Relaxed structures from a DFT study of interstitial Si near the interface of HfO2/SiO2 on Si(001)

They can include metastable forms and reference structures, such as a clean host or a free molecule. Learned potentials proposed many of the starting structures, and made any amorphous part.

A periodic cell (H4Hf33O130Si123), relaxed in HSE06:
290
Lattice="10.8885 0 0 0 10.8885 0 1.0762 -0.3654 37.9438" pbc="T T T"
O 2.873 2.727 0.157
O 8.338 8.115 0.214
Si 4.049 3.852 0.289
Si 9.479 9.269 0.267
Si 1.613 1.731 0.426
Si 2.023 7.059 0.375
Si 4.122 9.395 0.422
Si 7.218 6.977 0.502
Si 7.526 1.802 0.579
Si 9.194 3.578 0.619
Si 0.263 8.154 1.543
Si 2.848 0.057 1.62
Si 8.504 0.022 1.714
Si 5.691 2.787 1.658
Si 3.047 5.469 1.714
Si 5.651 8.202 1.743
Si 8.326 5.391 1.801
Si 0.12 2.769 1.855
Si 4.29 1.385 2.977
Si 9.805 6.801 2.993
Si 1.548 9.537 2.997
Si 7.053 9.579 3.043
Si 1.58 4.166 3.064
Si 4.362 6.808 3.123
Si 9.803 1.298 3.189
Si 6.944 4.111 3.158
Si 5.651 0.036 4.377
Si 2.948 2.75 4.368
Si 8.37 2.713 4.43
Si 0.235 5.498 4.432
Si 2.934 8.197 4.377
Si 8.425 8.174 4.36
Si 0.278 -0.044 4.488
Si 5.664 5.476 4.529
Si 1.627 1.383 5.777
Si 7.002 1.372 5.772
Si 4.27 4.091 5.793
Si 9.754 4.1 5.762
Si 7.08 6.846 5.794
Si 1.589 6.855 5.771
Si 9.755 9.507 5.785
Si 4.306 9.552 5.752
Si 2.974 0.03 7.144
Si 8.384 0.008 7.1
Si 0.236 2.74 7.117
Si 5.659 2.742 7.123
Si 2.932 5.485 7.122
Si 8.416 5.46 7.148
Si 0.227 8.17 7.149
Si 5.684 8.203 7.123
Si 4.337 1.392 8.507
Si 9.738 1.374 8.459
Si 1.583 4.128 8.475
Si 7.021 4.095 8.48
Si 4.317 6.823 8.476
Si 9.767 6.819 8.52
Si 1.593 9.542 8.479
Si 7.05 9.558 8.489
Si 5.718 0.039 9.848
Si 11.08 -0.008 9.806
Si 8.37 2.721 9.832
Si 2.981 2.801 9.816
Si 5.673 5.46 9.841
Si 2.976 8.198 9.836
Si 11.122 5.458 9.866
Si 8.39 8.187 9.859
Si 1.588 1.394 11.044
Si 9.705 4.102 11.172
Si 1.611 6.838 11.194
Si 7.012 6.827 11.205
Si 9.731 9.55 11.241
Si 4.379 9.553 11.179
Si 7.049 1.374 11.265
Si 4.343 4.122 11.252
Si 2.995 0.109 12.376
Si 11.087 2.673 12.396
Si 5.703 2.747 12.636
Si 2.995 5.539 12.579
Si 8.362 5.473 12.557
Si 5.706 8.198 12.609
Si 11.136 8.19 12.551
Si 8.353 -0.027 12.665
Si 1.554 4.062 13.668
Si 1.697 9.627 13.713
Si 4.305 1.334 13.909
Si 9.811 1.341 13.883
Si 9.757 6.835 13.903
Si 7.037 4.131 14.015
Si 4.281 6.94 14.029
Si 7.029 9.498 14.127
Si 2.645 2.549 15.034
Si 10.959 5.194 15.031
Si 0.585 0.215 15.116
Si 8.758 2.968 15.163
Si 3.313 8.807 15.186
Si 5.127 10.423 15.209
Si 5.881 5.787 15.292
Si 8.269 7.867 15.434
O 1.589 1.421 15.56
O 9.868 4.094 15.625
O 7.098 6.779 15.722
H 0.861 5.805 16.121
O 3.043 3.372 16.377
O 8.25 2.173 16.5
O 11.223 10.299 16.525
H 5.402 -0.04 16.609
O 5.154 5.441 16.706
O 2.519 8.714 16.651
O 8.943 8.119 16.917
Si 1.308 9.417 17.49
O 6.485 3.519 17.77
Si 2.61 3.43 17.931
Si 7.9 2.753 17.97
O 10.108 5.971 17.974
O 1.1 4.035 18.104
Si 5.362 4.637 18.081
Si 9.828 7.552 18.161
O 11.25 8.314 18.181
O 9.234 3.564 18.433
O 2.694 1.946 18.543
O 3.865 4.235 18.596
Si 10.522 4.549 18.642
O 1.979 10.317 18.663
O 7.543 1.623 19.035
O 6.036 5.478 19.281
O 5.024 8.312 19.394
Si 2.098 0.812 19.5
O 9.08 7.78 19.602
Si 3.54 7.841 19.779
O 0.615 1.325 19.923
O 6.778 10.186 20.009
O 10.668 4.745 20.228
Si 7.611 0.625 20.289
O 9.194 0.279 20.46
O 2.969 0.611 20.84
Si 6.345 5.194 20.835
Si 10.445 1.046 21.08
Hf 5.953 8.8 21.105
O 7.745 4.485 21.193
Si 9.241 7.965 21.204
O 5.113 4.311 21.433
O 6.353 6.679 21.504
O 3.862 8.111 21.538
O 10.578 8.699 21.62
O 7.13 1.264 21.688
Hf 9.673 4.452 21.847
O 2.905 5.803 21.816
O 10.078 2.406 21.946
O 7.896 8.568 21.944
O 9.283 6.538 22.046
O 2.799 3.17 22.211
Si 3.737 4.473 22.218
O 11.03 0.22 22.343
Si 2.638 7.315 22.457
O 5.297 10.231 22.552
Hf 3.153 1.038 22.757
O 11.24 4.807 23.173
Hf 0.725 9.231 23.192
Hf 7.554 6.67 23.294
O 2.611 9.949 23.274
Hf 6.549 0.82 23.511
O 4.875 1.937 23.575
O 1.585 1.783 23.733
O 6.454 5.04 23.827
O 3.789 4.643 23.877
Hf 10.432 1.52 23.971
O 8.406 1.961 24.035
O 8.832 4.859 23.962
O 5.856 7.635 24.029
O 3.354 7.311 24.062
Hf 1.811 3.814 24.19
Hf 4.463 9.237 24.218
Hf 10.395 6.019 24.747
O 11.457 7.81 24.654
O 10.668 10.578 24.747
O 8.717 7.442 24.778
O 6.254 10.136 24.889
Hf 7.478 3.605 25.002
Hf 5.024 5.942 24.972
O 3.734 0.304 25.1
O 10.993 3.047 25.269
O 6.55 1.661 25.519
O 1.359 5.488 25.47
Hf 4.526 2.2 25.711
O 2.696 3 25.903
O 5.57 4.009 25.92
Hf 2.162 7.312 26.028
O 3.728 8.781 26.11
O 6.677 6.289 26.334
O 3.748 6.025 26.512
O 8.614 9.773 26.52
O 9.763 5.996 26.62
Hf 6.843 -0.231 26.756
Hf 8.289 7.583 26.78
Hf 10.531 10.424 26.812
O 1.452 0.77 26.873
O 7.967 3.752 26.9
O 1.281 9.116 26.883
Hf 3.021 10.479 26.961
O 9.923 1.451 27.054
Hf 0.932 2.708 27.179
O 4.677 0.93 27.369
O 6.513 8.841 27.57
Hf 6.502 4.929 27.887
O 9.97 7.935 28.025
O 1.946 6.905 28.084
O 7.254 1.146 28.186
O 10.375 3.918 28.206
O 2.234 3.788 28.332
Hf 8.863 2.505 28.381
O 4.902 3.696 28.469
Hf 3.379 5.47 28.503
O 8.01 6.18 28.55
Hf 9.941 5.861 28.758
O 5.211 6.409 28.851
O 2.753 9.729 28.909
O 10.617 10.326 28.881
Hf 0.825 8.505 28.991
Hf 5.586 1.895 29.202
O 0.917 1.87 29.366
O 7.29 3.472 29.409
Hf 5.769 8.343 29.395
O 5.4 10.493 29.651
O 3.727 1.518 29.913
O 11.056 6.932 30.119
Hf 2.349 2.975 30.215
O 9.26 1.874 30.267
O 2.896 5.104 30.387
O 7.375 8.222 30.387
Hf 3.617 10.379 30.546
Hf 10.886 0.487 30.593
O 9.537 4.648 30.768
O 4.422 8.494 30.909
O 0.88 9.356 30.897
O 5.847 2.502 31.247
Hf 7.92 3.244 31.402
O 1.936 0.846 31.615
O 1.059 3.689 31.672
Si 10.58 4.496 31.982
Si 7.712 8.412 31.952
O 3.503 3.387 32.078
O 7.074 4.924 32.101
O 9.169 7.847 32.207
Hf 11.157 7.862 32.154
O 9.875 0.107 32.287
O 2.402 7.213 32.263
O 7.466 9.956 32.336
Si 4.825 2.596 32.519
Hf 2.515 5.189 32.47
O 7.811 1.712 32.636
O 11.242 5.812 32.625
O 3.206 9.839 32.709
O 6.509 7.592 32.77
Si 8.408 0.255 32.937
O 4.245 1.113 32.874
Si 2.734 0.473 33.004
O 4.737 5.954 32.962
Hf 4.061 7.954 32.968
O 9.78 3.591 33.097
Si 6.385 5.943 33.111
O 5.43 3.297 33.857
O 11.187 8.713 33.942
O 1.922 0.782 34.325
O 2.443 5.219 34.429
O 7.194 5.845 34.523
O 8.264 0.075 34.559
Si 9.992 3.437 34.755
O 3.422 7.631 34.823
O 11.515 2.88 35.102
O 3.49 2.524 35.344
O 8.799 2.506 35.274
O 9.634 4.907 35.307
O 9.268 7.459 35.26
Si 5.114 2.785 35.388
Si 2.452 6.469 35.449
Si 10.759 8.138 35.377
O 6.206 1.568 35.532
Si 1.96 1.948 35.462
Si 8.489 6.059 35.492
Si 7.818 1.245 35.576
O 11.835 6.992 35.742
O 5.441 3.793 36.627
O 10.809 9.221 36.615
O 1.879 1.254 36.922
O 2.882 5.907 36.912
O 7.868 6.003 36.989
O 8.159 0.793 37.077
H 10.745 3.632 37.23
H 5.844 9.6 37.155
O 4.113 7.899 37.895

A periodic cell (H4Hf33O130Si122), relaxed in r2SCAN:
289
Lattice="10.8885 0 0 0 10.8885 0 1.0762 -0.3654 37.9438" pbc="T T T"
O 2.896 2.729 0.119
O 8.341 8.085 0.159
Si 9.484 9.242 0.216
Si 4.084 3.845 0.257
Si 2.028 7.028 0.347
Si 1.638 1.729 0.397
Si 4.13 9.367 0.367
Si 7.549 1.76 0.491
Si 7.217 6.95 0.46
Si 9.21 3.556 0.556
Si 0.266 8.13 1.499
Si 2.861 0.033 1.568
Si 5.718 2.749 1.595
Si 8.515 -0.001 1.664
Si 3.064 5.449 1.683
Si 8.333 5.361 1.748
Si 5.658 8.183 1.7
Si 0.129 2.753 1.815
Si 4.305 1.361 2.924
Si 9.807 6.775 2.946
Si 1.555 9.516 2.948
Si 1.589 4.147 3.026
Si 7.06 9.56 2.997
Si 9.809 1.278 3.145
Si 6.955 4.077 3.106
Si 4.369 6.793 3.087
Si 5.655 0.012 4.334
Si 2.955 2.721 4.321
Si 8.427 8.149 4.315
Si 2.934 8.177 4.336
Si 8.375 2.688 4.39
Si 0.238 5.477 4.391
Si 0.282 10.821 4.441
Si 5.671 5.446 4.479
Si 7.003 1.349 5.73
Si 1.63 1.357 5.732
Si 4.272 4.066 5.746
Si 9.756 4.076 5.721
Si 1.588 6.835 5.73
Si 7.08 6.819 5.748
Si 4.307 9.53 5.71
Si 9.757 9.483 5.738
Si 2.971 0.003 7.104
Si 8.383 -0.018 7.055
Si 0.235 2.713 7.074
Si 5.655 2.715 7.082
Si 8.413 5.434 7.106
Si 2.93 5.459 7.075
Si 0.224 8.147 7.108
Si 5.681 8.173 7.078
Si 9.734 1.348 8.416
Si 1.579 4.104 8.429
Si 7.014 4.071 8.439
Si 4.311 6.796 8.434
Si 1.587 9.516 8.442
Si 7.047 9.532 8.441
Si 4.331 1.366 8.466
Si 9.761 6.796 8.478
Si 5.711 0.007 9.803
Si 11.072 -0.034 9.768
Si 8.36 2.694 9.789
Si 2.971 2.776 9.774
Si 5.663 5.434 9.803
Si 11.114 5.43 9.821
Si 2.965 8.165 9.798
Si 8.381 8.163 9.817
Si 1.575 1.374 11.005
Si 9.692 4.079 11.127
Si 4.373 9.518 11.134
Si 7.035 1.346 11.221
Si 4.328 4.096 11.213
Si 1.597 6.803 11.158
Si 7 6.805 11.164
Si 9.718 9.523 11.202
Si 2.99 0.082 12.321
Si 11.066 2.651 12.357
Si 8.351 5.454 12.514
Si 11.118 8.157 12.513
Si 8.335 -0.053 12.625
Si 5.687 2.719 12.593
Si 2.974 5.5 12.551
Si 5.688 8.161 12.579
Si 1.528 4.027 13.646
Si 1.688 9.6 13.649
Si 9.78 1.326 13.842
Si 4.286 1.307 13.866
Si 9.737 6.809 13.879
Si 7.021 4.112 13.962
Si 4.259 6.897 14.005
Si 7.01 9.473 14.09
Si 0.551 0.173 15.04
Si 2.615 2.495 14.996
Si 10.941 5.171 15.011
Si 8.727 2.959 15.124
Si 3.296 8.783 15.136
Si 5.109 10.4 15.17
Si 5.856 5.735 15.27
Si 8.231 7.839 15.4
O 1.565 1.358 15.545
O 9.85 4.067 15.613
O 7.053 6.755 15.71
H 0.845 5.804 16.088
O 3.046 3.329 16.327
O 8.156 2.19 16.45
O 11.128 10.184 16.395
H 5.373 -0.066 16.577
O 2.511 8.704 16.607
O 5.158 5.337 16.689
O 8.878 8.101 16.897
Si 1.231 9.348 17.387
Si 2.551 3.401 17.864
O 6.452 3.456 17.934
O 9.987 5.896 17.899
Si 7.883 2.693 17.963
O 1.058 4.053 17.977
Si 5.311 4.588 18.105
Si 9.794 7.485 18.094
O 11.252 8.169 18.056
O 9.228 3.484 18.415
O 2.492 1.913 18.453
O 3.809 4.157 18.583
Si 10.489 4.505 18.575
O 1.757 10.299 18.571
O 7.644 1.462 18.947
O 5.914 5.533 19.276
Si 1.856 0.788 19.395
O 9.121 7.741 19.567
O 11.266 1.323 19.88
O 6.671 10.167 19.945
O 10.716 4.712 20.152
Si 7.474 0.648 20.316
O 2.776 0.569 20.691
O 9.003 0.321 20.819
Si 6.363 5.202 20.802
O 7.828 4.59 21.05
Si 10.356 1.094 21.19
Si 9.341 7.991 21.155
Hf 6.08 8.78 21.185
O 5.279 4.172 21.472
O 6.31 6.682 21.478
O 10.431 9.049 21.544
O 6.811 1.447 21.557
O 3.362 5.91 21.738
Hf 9.716 4.497 21.788
O 4.17 8.471 21.93
O 7.95 8.469 21.886
O 9.996 2.45 22.078
O 9.488 6.613 22.061
O 1.584 7.779 22.245
O 2.899 3.231 22.266
Si 3.932 4.482 22.278
O 11.271 0.399 22.353
Si 3.081 7.35 22.427
Hf 2.696 1.043 22.591
O 6.07 10.015 22.647
O 11.271 4.809 23.092
Hf 11.537 9.318 23.181
Hf 7.616 6.788 23.28
O 4.415 0.754 23.513
Hf 6.51 0.98 23.473
O 2.505 10.052 23.473
O 8.823 4.95 23.842
O 6.4 5.233 23.758
O 1.493 1.955 23.883
O 3.874 4.731 23.923
Hf 4.55 9.466 24
O 3.431 7.41 24.083
O 5.978 7.801 24.12
Hf 10.382 1.654 24.226
O 8.299 1.998 24.208
Hf 1.854 3.946 24.17
O 5.837 2.524 24.596
Hf 10.454 6.132 24.596
O 8.804 7.561 24.701
O 11.417 7.998 24.735
O 10.62 10.638 24.787
Hf 7.422 3.823 24.899
Hf 5.077 6.178 25.015
O 6.209 10.511 25.071
O 1.46 5.69 25.23
O 10.988 3.221 25.383
O 2.708 3.252 25.914
Hf 2.158 7.478 25.95
O 3.849 9.212 25.945
O 5.59 4.425 26.075
Hf 4.55 2.738 26.17
O 6.924 6.247 26.221
O 9.828 5.963 26.437
O 3.769 6.364 26.564
O 8.47 9.763 26.588
O 1.917 0.927 26.825
O 7.893 3.526 26.816
Hf 8.362 7.604 26.752
Hf 10.423 10.177 26.839
O 4.824 0.94 27.041
O 10.095 1.329 26.979
O 1.463 9.18 27
Hf 6.54 10.372 27.01
Hf 1.058 2.702 27.219
Hf 3.179 10.476 27.381
O 6.503 8.459 27.555
O 1.369 6.58 27.765
O 10.1 8.097 27.795
Hf 6.671 4.953 27.867
O 5.066 3.369 28.136
O 10.387 3.849 28.145
O 7.289 0.982 28.189
Hf 8.942 2.39 28.261
O 2.332 3.875 28.335
O 8.251 6.129 28.442
Hf 3.184 5.834 28.539
Hf 10.241 5.856 28.496
O 5.272 6.097 28.839
O 4.944 10.159 28.866
O 10.608 10.316 28.866
O 3.208 7.832 29.005
Hf 1.012 8.485 29.012
Hf 5.776 1.923 29.203
O 2.302 10.257 29.196
O 1.026 1.921 29.33
Hf 5.418 8.104 29.289
O 7.362 3.428 29.358
O 3.921 1.5 29.902
O 11.095 6.927 30.056
O 9.329 1.831 30.162
Hf 2.471 3.007 30.193
O 7.121 8.158 30.262
O 2.975 5.112 30.38
Hf 10.987 0.463 30.529
Hf 3.594 10.438 30.606
O 9.643 4.581 30.749
O 11.731 9.319 30.942
O 4.663 8.794 31.101
O 5.946 2.496 31.219
Hf 8.055 3.281 31.351
O 2.032 0.889 31.59
O 1.177 3.672 31.658
Si 7.626 8.422 31.764
O 3.614 3.395 32.047
Si 10.685 4.465 31.956
O 7.116 4.936 32.033
O 9.108 7.868 32.004
Hf 11.078 7.83 32.1
O 7.497 10.005 32.116
O 9.947 0.123 32.224
O 2.484 7.238 32.209
Si 4.919 2.585 32.492
Hf 2.622 5.221 32.451
O 7.902 1.738 32.572
O 11.315 5.802 32.597
Si 8.455 0.247 32.821
O 4.313 1.093 32.837
O 6.545 7.615 32.763
O 3.133 9.852 32.769
O 4.763 5.968 32.911
Si 2.766 0.507 33.018
Si 6.42 5.959 33.048
Hf 4.085 8.002 32.991
O 9.866 3.571 33.074
O 5.515 3.289 33.832
O 11.139 8.685 33.888
O 1.927 0.849 34.307
O 8.249 0.028 34.441
O 2.492 5.199 34.411
O 7.189 5.806 34.48
Si 10.028 3.427 34.729
O 3.434 7.628 34.845
O 11.564 2.937 35.108
O 8.859 2.447 35.222
O 9.249 7.433 35.221
O 3.546 2.54 35.315
O 9.623 4.883 35.288
Si 10.744 8.107 35.328
Si 5.175 2.784 35.359
Si 2.457 6.451 35.43
Si 7.858 1.191 35.495
O 6.247 1.547 35.505
Si 2 2.002 35.451
Si 8.473 6.031 35.455
O 11.826 6.961 35.692
O 5.497 3.793 36.6
O 10.808 9.198 36.564
O 1.905 1.274 36.894
O 2.862 5.866 36.895
O 8.212 0.714 36.994
O 7.845 5.978 36.953
H 5.851 9.567 37.096
H 10.787 3.637 37.187
O 4.122 7.863 37.85
